Q: What does transition-state theory on r2SCAN+rVV10 give for the reaction O-H* + Ru(EtCp)2 → O-Ru(EtCp)* + EtCpH (Ru(EtCp)2 = bis(ethylcyclopentadienyl)ruthenium) at a full inhibitor layer of bis(dimethylamino)dimethylsilane (bound by SiMe2(NMe2)2 + H* → SiC4H12N* + C2H7N; 2.1 per nm²) on non-crystalline SiO2 with 4.1 surface OH groups per square nanometer (lateral cell area 1.45 nm², under 10 Pa of gas) (remark: not checked against measurements; one patch of a glass that a learned potential made; the slab has a lower form; with estimated vibrations)?
A: The Arrhenius E_a of the reaction from the adsorbed state at 250 °C is 3.05 eV, the base-10 logarithm of the Arrhenius A factor for reaction from the adsorbed precursor state in s⁻¹ at 250 °C is 11.1, the decadic logarithm of the rate coefficient in s⁻¹ for reaction out of the adsorbed state at 250 °C is -18.3, the log10 of the rate constant of the reverse reaction in s⁻¹ at 250 °C is 7.0, the E_a,des of the gaseous product at 250 °C (Arrhenius) is 0.52 eV and the log10(ν_des / s⁻¹) of the gaseous product at 250 °C is 17.7.

Task: estimate the transition-state theory on rev-vdW-DF2//r2SCAN+rVV10 result for the reaction [C6H4N3]* + Mo(CO)6 → [C6H4N3]Mo(CO)5* + CO at a full inhibitor layer of benzotriazole (bound by benzotriazole + NH2* → C6H4N3* + NH3; 3.4 per nm²) on non-crystalline Si3N4 with 4.3 surface NH2 and 4.3 surface NH per square nanometer (lateral cell area 1.16 nm², under 10 Pa of gas) (remark: not checked against measurements; its edge-sharing tetrahedra may be unusually reactive; one patch of a glass that a learned potential made; other bonds change too; the slab has a lower form; with estimated vibrations).
Answer: Arrhenius E_a of the reaction from the adsorbed state at 250 °C 1.79 eV, decadic logarithm of the rate coefficient in s⁻¹ for reaction out of the adsorbed state at 250 °C -5.0, log10 of the rate constant of the reverse reaction in s⁻¹ at 250 °C 7.1 and lg of the reactive collision probability at the surface at 250 °C -17.7